Simulation summary

| crystal | space group | theory | incompressibility [GPa] |
|---|---|---|---|
| Sc5HfRh4 | P4/mmm | r2SCAN meta-GGA | 125 |
| Mg6VH16 | Fm-3m | r2SCAN meta-GGA | 58 |
| C16H16CaO5S | Cmc21 | r2SCAN+rVV10 | 13 |
| Zr3Au2Zn4 | C2/m | r2SCAN meta-GGA | 122 |
| AgCu2TeSe | P2_1/m | r2SCAN meta-GGA | 41 |
| SrErCuS3 | Cmcm | r2SCAN meta-GGA | 62 |
| YMgPdCu | F-43m | r2SCAN meta-GGA | 85 |
| La2AgAu4Al3 | P-4m2 | r2SCAN meta-GGA | 98 |